Simulation summary

[r²SCAN] ScZr3Co4 (Pmmm): Zr–Co nearest-neighbor distance = 2.73 Å, Sc–Co nearest-neighbor distance = 2.77 Å
[r²SCAN] Mn2TiV6 (C2/m): V–Mn nearest-neighbor distance = 2.43 Å, Ti–Mn nearest-neighbor distance = 2.56 Å
[r²SCAN] Al7Cu2La2Y (R-3m): Cu–Al nearest-neighbor distance = 2.50 Å, closest Al–Al contact distance = 2.75 Å, Y–Cu nearest-neighbor distance = 3.22 Å, La–Al nearest-neighbor distance = 3.28 Å
[r2SCAN+rVV10] La5PtSe4 (I4/mmm): La–Pt nearest-neighbor distance = 2.96 Å, La–Se nearest-neighbor distance = 3.04 Å
[r²SCAN] Ba6MgAg3 (P21/m): closest Ag–Ag contact distance = 2.86 Å, Mg–Ag nearest-neighbor distance = 3.12 Å, Ba–Ag nearest-neighbor distance = 3.35 Å
[r2SCAN+rVV10] GdPo2Tl (R-3m): Gd–Po nearest-neighbor distance = 3.19 Å, Tl–Po nearest-neighbor distance = 3.47 Å
[r²SCAN] Ca2PtSi3 (Fmmm): Pt–Si nearest-neighbor distance = 2.35 Å, closest Si–Si contact distance = 2.35 Å, Ca–Pt nearest-neighbor distance = 3.17 Å, Ca–Si nearest-neighbor distance = 3.17 Å
[r²SCAN] Rb2BaOsO4 (I-4): Os–O nearest-neighbor distance = 1.89 Å, Rb–O nearest-neighbor distance = 2.69 Å, Ba–O nearest-neighbor distance = 2.83 Å